Task: estimate the PBE+D3(BJ) result for a free-standing 2D crystal of NbSnS₂Se₂ (P2/m, No. 10) (1 layer) (remark: doubtful: the cell's symmetry or starting geometry may have kept it from a lower structure).
Answer: mean distance to the nearest neighbour 2.538 Å

Q: What does PBEsol give for the (001) surface of LiMgN (Pnma) (7.5 Å film)?
A: The mean distance to the nearest neighbour is 1.980 Å, the distance between the film's outermost nuclei is 6.767 Å and the shortest distance between two atoms is 1.831 Å.

Q: What does PBE give for the Ge₃Si₂C₃(112̄0) surface (P3m1, No. 156) (6.6 Å film)?
A: The mean distance to the nearest neighbour is 1.920 Å, the distance between the film's outermost nuclei is 7.051 Å and the shortest distance between two atoms is 1.366 Å.

Task: estimate the PBEsol result for the (11-20) surface of Al2PAs (R3m) (15.8 Å film).
Answer: mean distance to the nearest neighbour 2.379 Å, distance between the film's outermost nuclei 14.49 Å and shortest distance between two atoms 2.324 Å

Task: estimate the PBE result for the (11-20) surface of Mg3SSeTe (P3m1) (6.4 Å film).
Answer: mean distance to the nearest neighbour 2.512 Å, distance between the film's outermost nuclei 5.044 Å and shortest distance between two atoms 2.377 Å

Q: What does PBE give for the Mg₂SSe(112̄0) surface (R3m, No. 160) (4.1 Å film)?
A: The mean distance to the nearest neighbour is 2.419 Å, the distance between the film's outermost nuclei is 2.786 Å and the shortest distance between two atoms is 2.350 Å.

Q: What does PBE give for the KLaTi₂O₆(100) surface (I4̄2m, No. 121) (8.3 Å film)?
A: The mean distance to the nearest neighbour is 2.013 Å, the distance between the film's outermost nuclei is 7.602 Å and the shortest distance between two atoms is 1.778 Å.

Q: What does PBE give for the (100) face of HfO₂ (hafnium dioxide) (P4₂/nmc, No. 137) (9.0 Å film)?
A: The mean distance to the nearest neighbour is 2.063 Å, the distance between the film's outermost nuclei is 7.360 Å and the shortest distance between two atoms is 2.008 Å.